Computed values

Crystal & Method & E − E$_{initial}$ [eV] \\
\hline
Si: silicon with 1 O and 1 H added, and 1 Si removed, in charge state −1, structure e6172f & r2SCAN & -1.05 \\